Calculated properties

We ran PBEsol on Pb7Ge5O16 (space group Pm) and found that its E_f is -1.1 eV per atom. When Ga5AuTi6 (space group Immm) is calculated with PET-MAD-S 1.6 (machine-learned potential), the E_f is -0.5 eV per atom. We ran HSE06 on Pt2MnZr (space group I-4m2) (remark: doubtful: it includes the strain energy of another functional's geometry) and found that its E_f is -1.0 eV per atom. When MoNbGe4 (space group C2/m) is calculated with r2SCAN, the E_f is -0.2 eV per atom. We ran N12 on TiCl2I (space group Cmcm) (remark: doubtful: it includes the strain energy of another functional's geometry) and found that its E_f is -1.3 eV per atom. When AlPt3Mg2 (space group Cmmm) is calculated with PBEsol, the E_f is -0.9 eV per atom. When Pt3PdLa4Si4 (space group C2) is calculated with AM05 (remark: doubtful: it includes the strain energy of another functional's geometry), the E_f is -1.1 eV per atom. When Zr3FeCu (space group C2/m) is calculated with PBEsol, the E_f is -0.1 eV per atom.